First-principles data

1. GeH4 adsorbed on a free monolayer of WSe2, coverage 0.66 per nm², intact: r2SCAN+rVV10 closest nonbonded contact between adsorbate Ge and surface Se 4.02 Å, largest Ge-H bond length change upon adsorption 0.003 Å